DFT results

According to r2SCAN+rVV10, HfTe (P4/nmm, no. 129) has a volume of 24.7 Å³ per atom.

According to r2SCAN+rVV10, KPuSnS3 (P21/m) has a volume of 29.6 Å³ per atom.

According to r²SCAN, tristrontium tungstate (C2/m, no. 12) has a volume of 14.9 Å³ per atom.

According to r²SCAN, ordered Mg0.75Zn0.25O (P-43m, no. 215) has a volume of 11.8 Å³ per atom.